Calculated properties

## clean Ir(111), surface Ir atom (bonded to 9 Ir, and to P of the adsorbate; 0.2 Å above the adsorbate-free surface's top heavy atom) beside intact adsorbed PCl3, coverage 0.98 per nm²
r²SCAN+rVV10 results
remark: at best metastable, as a reacted form is lower
minimum Ir–Ir bond length: 2.74 angstrom
longest Ir-Ir bond distance: 2.82 angstrom
surface–adsorbate Ir–P bond length: 2.16 angstrom